DFT results

LDA run on shandite-type Co3InSnS2, Al substitutional on Sn (Al_Sn), 1 of 4 replaced (remark: doubtful: it includes the strain energy of another functional's geometry) finished: substitution energy E_sub = -0.22 eV
PBE+D3(BJ) run on NbMoS4 (Pmma), Sb substituting for Nb, 1 in 4 finished: substitution energy E_sub = 4.91 eV
PBEsol run on InCu3O2 (No. 166), Ni substitutional on Cu (Ni_Cu), 1 of 12 replaced finished: substitution energy E_sub = 0.06 eV
LDA run on Ti2SSe3 (P3m1), As substituting for Se (site 2 of 3), 1 in 12 finished: substitution energy E_sub = 1.43 eV
PBE run on ScGeSbTe4 (No. 160), Hg substitutional on Sb (Hg_Sb), 1 of 4 replaced (remark: doubtful: it includes the strain energy of another functional's geometry) finished: substitution energy E_sub = -0.22 eV
PBE run on CGeSi6 (No. 156), In substitutional on Ge (In_Ge), 1 of 4 replaced finished: substitution energy E_sub = 1.25 eV
r2SCAN run on Mg3ZnO4 (P2/m), Ga substituting for Zn, 1 in 4 finished: substitution energy E_sub = 1.87 eV
SevenNet-0 (machine-learned potential) run on Ga4Al4P3As5 (Pm), Cd substituting for Ga (site 4 of 4), 1 in 8 finished: substitution energy E_sub = 0.79 eV
SevenNet-l3i5 (machine-learned potential) run on kesterite-type Cu2ZnSnS4, Sb substitutional on Sn (Sb_Sn), 1 of 4 replaced finished: substitution energy E_sub = 0.87 eV
PBE run on ordered LiGa0.5Al0.5O2 (No. 12), Zn substitutional on Ga (Zn_Ga), 1 of 4 replaced (remark: doubtful: it includes the strain energy of another functional's geometry) finished: substitution energy E_sub = 2.84 eV
PBEsol run on orthorhombic RuB2, Fe substitutional on Ru (Fe_Ru), 1 of 8 replaced finished: substitution energy E_sub = 0.14 eV
PBEsol run on BaZrO3 (No. 140), N substitutional on O (N_O) (site 1 of 2), 1 of 18 replaced finished: substitution energy E_sub = 5.47 eV
r2SCAN run on Si2CGe (No. 156), As substitutional on Ge (As_Ge), 1 of 9 replaced (remark: doubtful: it includes the strain energy of another functional's geometry) finished: substitution energy E_sub = 0.06 eV
r²SCAN+rVV10 run on ordered Hf0.5Zr0.5S2 (No. 10), Bi substitutional on Hf (Bi_Hf), 1 of 4 replaced (remark: doubtful: it includes the strain energy of another functional's geometry) finished: substitution energy E_sub = 5.56 eV
MACE-MPA-0 (machine-learned potential) run on ordered Ga0.2Al0.8P0.2As0.8 (No. 160), Se substitutional on As (Se_As) (site 2 of 4), 1 of 16 replaced finished: substitution energy E_sub = -0.27 eV
SevenNet-0 (machine-learned potential) run on ordered KTa0.5Nb0.5O3 (No. 25), Hf substitutional on Ta (Hf_Ta), 1 of 4 replaced finished: substitution energy E_sub = -0.26 eV